DFT results

HISS gives an O vacancy with added NH near the interface of amorphous HfO2 on amorphous InGa3Zn2O8 (0.2 Å into the amorphous HfO2 from interface 1) (remark: one site in one model; shallow levels aren't counted; the passivant doesn't stay bonded at the defect; includes a wider rearrangement of the stack; a more oxidized form may be more stable) a thermodynamically stable charge state with E_F at the valence band maximum of amorphous InGa3Zn2O8 of 6 e.